Task: estimate the r2SCAN+rVV10 result for the etch step *CuI + *I → CuI2(g) (the Cu is an adatom, and takes I from the terrace) on Cu(111) with 1.1 I per nm² on its terrace (0.88 nm² cell) (remark: not checked against measurements; the open-shell product is less sure).
Answer: E_rxn to the isolated products 3.78 eV and energy to desorb the gaseous product 3.95 eV

Task: estimate the r2SCAN+rVV10//rev-vdW-DF2 result for N(CH₃)₂_ads + CH₃OH_ads → HN(CH₃)₂_ads + CH₃O_ads over Mo(321) (remark: not checked against measurements).
Answer: reaction energy at infinite separation of the adsorbed species -0.53 eV

Q: What does rev-vdW-DF2//r2SCAN+rVV10 give for the reaction [S]* + Hf(NMe2)4 → NMe2* + [S]Hf(NMe2)3* (Hf(NMe2)4 = tetrakis(dimethylamido)hafnium) at a full inhibitor layer of butanethiol (bound by BuSH → C4H9* + S* + ½ H2; 2.7 per nm²) on bare W(110) slab (lateral cell area: 1.48 nm²) (remark: not checked against measurements; the separated products may be too high)?
A: The overall reaction energy, separated reactants to separated products is 3.53 eV.

Q: What does HSE06-D3(BJ)//r2SCAN+rVV10 with a ωB97M-V cluster correction give for the etch step (*O)3Si(CH3) + HF(g) + NH3(g) → (*O)3SiF + CH4(g) + NH3(g) (HF replacing CH3, with NH3 as the proton's relay) on a-SiO₂ with 4.1 Si-CH₃ groups/nm² (four-coordinate Si site, Si-O = 1.62/1.64/1.67 Å and Si-C = 1.85 Å in the initial state, 1.85 Å bond dissociates, 1.45 nm² periodic cell) (remark: not checked against measurements; may include the release of crowding strain; one patch of a glass that a learned potential made; one site of one small amorphous model)?
A: The overall reaction energy (isolated reactants to isolated products) is -1.61 eV, the ΔE_rxn from isolated reactants to adsorbed products (before desorption) is -2.07 eV and the ΔE_des for removal of both gas-phase products is 0.46 eV.

Task: estimate the RPBE//rev-vdW-DF2 result for cyclo[CH₂CH₂CH₂CH₂CHCH]* → cyclo[CH₂CH₂CH₂CHCHCH]* + H* on Co(0001) (remark: not checked against measurements).
Answer: reaction energy at infinite separation of the adsorbed species -0.17 eV

Task: estimate the r2SCAN+rVV10 result for the reaction O-H* + Ru(EtCp)2 → O-Ru(EtCp)* + EtCpH (Ru(EtCp)2 = bis(ethylcyclopentadienyl)ruthenium) at a full inhibitor layer of (dimethylamino)trimethylsilane (bound by SiMe3(NMe2) + H* → SiC3H9* + C2H7N; 2.5 per nm²), less one molecule per cell, on amorphous HfO₂ with 6.7 OH per 100 Å² of surface (lateral cell area: 1.19 nm²) (remark: not checked against measurements; one patch of a glass that a learned potential made).
Answer: reaction energy before product desorption, relative to the separated reactants 0.80 eV and overall reaction energy, separated reactants to separated products 1.40 eV

Task: estimate the r2SCAN+rVV10 result for the reaction HfI4 → HfI4* (between the inhibitors) at a full inhibitor layer of butanal (bound by butanal → C4H7O* + ½ H2; 3.8 per nm²) on bare Ru(0001) slab (lateral cell area: 1.57 nm²) (remark: not checked against measurements; the inhibitors move aside, over an unknown barrier).
Answer: reaction energy before product desorption, relative to the separated reactants -2.58 eV

Task: estimate the optB88-vdW//rev-vdW-DF2 result for the reaction CH2CH* → CH2* + CH* on Si-terminated TiSi(210) (axes b < c < a) (remark: not checked against measurements).
Answer: reaction energy at infinite separation of the adsorbed species 0.15 eV

Q: What does RPBE//rev-vdW-DF2 give for the dissociation of adsorbed TiCl₂ into adsorbed TiCl and Cl on Si/Ti-terminated C54 TiSi₂(131) (a < b < c setting) (remark: this method puts whole depositions too far uphill)?
A: The reaction energy at infinite separation of the adsorbed species is 0.79 eV.

Task: estimate the optB88-vdW//rev-vdW-DF2 result for the elementary step CHCCHC* + * → CCHC* + CH* on Rh(111) (remark: not checked against measurements).
Answer: reaction energy at infinite separation of the adsorbed species 0.11 eV

Task: estimate the PBE0-D3(BJ) on r2SCAN+rVV10 geometries result for the reaction Si-C + NH3 → Si-NH2 + H-C of one molecule with one Si-C bond in amorphous silicon oxycarbide with 9% C and no H (modelled as Si42C10O64) (at one 1.89 Å bond picked as typical, with the attacked Si bonded to 2 O and 2 C, and the leaving C to 4 Si at angles of 84°, 103° and 112° to the bond) (remark: the same calculation in r2SCAN+rVV10 missed its lab check on reaction energies; the glass is a bond-switching model; other bonds change too).
Answer: product-state energy with the free molecule plus empty glass as the zero of energy (negative = more stable) 0.83 eV

Task: estimate the r2SCAN+rVV10//rev-vdW-DF2 result for the surface reaction pentane-2,4-dionate(a) → CH₃C(O)CHC(CH₂)O(a) + H(a) over Ni/Si-terminated NiSi(111) (acac: acetylacetonate) (remark: not checked against measurements).
Answer: reaction energy at infinite separation of the adsorbed species -0.35 eV

Q: What does r2SCAN+rVV10//rev-vdW-DF2 give for CH₃Cl* → CH₃* + Cl* on the Si-terminated NiSi₂(111) surface (remark: not checked against measurements)?
A: The reaction energy at infinite separation of the adsorbed species is -2.44 eV.

Task: estimate the RPBE//r2SCAN+rVV10 result for the reaction O-H* + TiCl4 → O-TiCl3* + HCl (first ligand exchange) on amorphous InGaZnO4 with 6.9 OH per nm² (1.16 nm² cell) (remark: not checked against measurements; one patch of a glass that a learned potential made).
Answer: reaction energy from separated reactants to separated products, best site found 0.14 eV

Q: What does rev-vdW-DF2//r2SCAN+rVV10 give for the reaction NH3(g) → NH2* + H* (dissociative adsorption; NH2 goes to the Ga atom and H to the N atom) at two bonded surface atoms (bare Ga and bare N) on Al-substituted bare GaN(101̄0) (single Al, nearest same-type top-layer site not bonded to the reaction site) (1.32 nm² slab cell) (remark: not checked against measurements)?
A: The energy of reaction, from isolated reactants to product is -1.94 eV.

Q: What does HSE06-D3(BJ)//r2SCAN+rVV10 with a ωB97M-V cluster correction give for the reaction BH3(g) → BH2* + H* (dissociative adsorption) at the two atoms of one dimer (bare Si and bare Si) on otherwise chlorine-terminated Si(001) 2x1 surface (2.36 nm² slab cell) (remark: not checked against measurements)?
A: The energy of reaction, from isolated reactants to product is -2.23 eV.

Q: What does optB88-vdW//rev-vdW-DF2 give for the reaction Ti(N(CH3)2)2(NH)Cl* → Ti(N(CH3)2)2NCl* + H* on N/Ti-terminated TiN(100) (remark: this method puts whole depositions too far uphill)?
A: The reaction energy at infinite separation of the adsorbed species is 0.79 eV.

Task: estimate the rev-vdW-DF2 result for the reaction HCl* → Cl* + H* on Ir(111) precovered with 5.8 CO per nm² (1.03 nm² cell) (remark: not checked against measurements).
Answer: reaction energy at infinite separation of the adsorbed species -0.94 eV

Q: What does ωB97M-V//r2SCAN+rVV10 give for the reaction Zn (adatom) + Ga (top layer) → Zn (top layer) + Ga (adatom) (an adatom's exchange into the top layer) on clean (110) face of GaAs (1.35 nm² slab cell) (remark: not checked against measurements)?
A: The energy change of the reaction is 0.05 eV.

Q: What does r2SCAN+rVV10 give for the reaction O-H* + InCp → O-In* + CpH (InCp = (cyclopentadienyl)indium) on amorphous Al₂O₃ with 7.2 OH per 100 Å² of surface (lateral cell area: 1.11 nm²) (remark: not checked against measurements; one patch of a glass that a learned potential made; the slab has a lower form)?
A: The reaction energy before product desorption, relative to the separated reactants is -0.90 eV, the overall reaction energy, separated reactants to separated products is -0.35 eV and the ΔE_des (gaseous product) is 0.55 eV.

Task: estimate the HSE06-D3(BJ)//r2SCAN+rVV10 result for the reaction H2(g) + CH3* → H* + CH4(g) (exchange with a surface group; the molecule's H atom bonds to the surface group's C atom, and the rest of the molecule stays on the surface) at a surface Ga atom on otherwise adsorbate-free GaN(112̄0) surface (with an H-terminated N neighbour, 1.14 nm² supercell) (remark: not checked against measurements).
Answer: reaction energy ΔE, separated reactants → separated products 0.30 eV, energy of reaction from isolated reactants to adsorbed products, before any product desorbs -0.07 eV and desorption energy of the volatile product 0.36 eV

Task: estimate the r2SCAN+rVV10//rev-vdW-DF2 result for the step c-[CH₂CH₂CH₂CH₂CH₂](ad) → c-[CH₂CH₂CH₂CH₂CH](ad) + H(ad) on the Si-terminated (011) facet of MnP-structured RhSi (b < a < c) (remark: not checked against measurements).
Answer: reaction energy at infinite separation of the adsorbed species -0.45 eV

Task: estimate the ωB97M-V//r2SCAN+rVV10 result for the reaction Mo(cht)(CO)2* + H2 → MoH(CO)2(cht·H)* on a-Si₃N₄ with 4.3 NH₂ and 4.3 NH groups per nm² after chemisorption of Mo(cht)(CO)₃ as Mo(cht)(CO)₂* with loss of CO (lateral cell area: 1.16 nm²) (remark: not checked against measurements; its edge-sharing tetrahedra may be unusually reactive; one patch of a glass that a learned potential made; the slab has a lower form).
Answer: reaction energy before product desorption, relative to the separated reactants 0.23 eV

Q: What does RPBE//rev-vdW-DF2 give for Al(C₂H₅)* + H* → Al* + C₂H₆* on Al/Ni-terminated NiAl(110) (remark: this method puts whole depositions too far uphill)?
A: The reaction energy at infinite separation of the adsorbed species is 0.54 eV.

Q: What does RPBE//rev-vdW-DF2 give for the reaction Al(CH3CH(CH2)CH3)3* + TiCpCl3* → Al(CH3CH(CH2)CH3)3Cl* + TiCpCl2* on Al-terminated γ-TiAl(110) (remark: this method puts whole depositions too far uphill; may include the slab's own magnetism)?
A: The reaction energy at infinite separation of the adsorbed species is -0.72 eV.

Task: estimate the optB88-vdW//rev-vdW-DF2 result for dissociation of adsorbed SiCl₂F into SiCl₂* and F* on Si-terminated t-MoSi₂(112) (tetragonal) (remark: not checked against measurements).
Answer: reaction energy at infinite separation of the adsorbed species -0.13 eV

Task: estimate the HSE06-D3(BJ)//r2SCAN+rVV10 result for the reaction OH* + aniline → NHPh* + H2O on native oxide of tungsten, modeled as amorphous WO₃ with 4.1 OH per nm² (lateral cell area: 1.46 nm²) (remark: not checked against measurements; one patch of a glass that a learned potential made).
Answer: overall reaction energy, separated reactants to separated products -0.20 eV and net reaction energy with reactants and products at infinite separation and the surface annealed -0.12 eV

Task: estimate the RPBE//r2SCAN+rVV10 result for the reaction C2H5* → H* + C2H4(g) (β-hydride elimination; the group's β H atom goes to a surface As atom that is bonded to its site) at a threefold atom at the trench's edge and the dimer atom that it bears (Ga-C2H5 and bare As) on otherwise clean GaAs(001)-β2(2×4) (2.55 nm² cell) (remark: not checked against measurements).
Answer: reaction energy ΔEr to the isolated products 1.05 eV, ΔEr to the adsorbed product state, prior to desorption 1.16 eV and desorption energy of the volatile product -0.11 eV

Q: What does RPBE//rev-vdW-DF2 give for Ta(NH₂)Br* → Ta(HBr)(NH)* on the N-terminated ε-TaN(101̄1) surface (remark: this method puts whole depositions too far uphill)?
A: The reaction energy at infinite separation of the adsorbed species is 2.15 eV.

Task: estimate the optB88-vdW//rev-vdW-DF2 result for the reaction RuCl4* + AlH3* → AlH3Cl* + RuCl3* on Al-terminated RuAl(100) (remark: this method puts whole depositions too far uphill; a bond is so stretched that an adsorbate may be little more than its pieces).
Answer: reaction energy at infinite separation of the adsorbed species -0.64 eV

Task: estimate the optB88-vdW//rev-vdW-DF2 result for the CH₂NC* fragmentation step giving CH₂* + CN* on a RhAl(110) slab with an Al/Rh mixed termination (remark: not checked against measurements).
Answer: reaction energy at infinite separation of the adsorbed species -0.05 eV

Task: estimate the optB88-vdW//rev-vdW-DF2 result for the surface reaction Al(CH₃)₂ClI(a) → Al(CH₃)₂Cl(a) + I(a) on the Al termination of θ-CuAl₂(001) in the presence of preadsorbed Cl (8.2 atoms per nm²) (simulation cell of 1.46 nm² in the surface plane) (remark: this method puts whole depositions too far uphill; the surface itself rearranges; the layer rearranges into a higher form than its reference, and a lower one may exist).
Answer: reaction energy at infinite separation of the adsorbed species 0.05 eV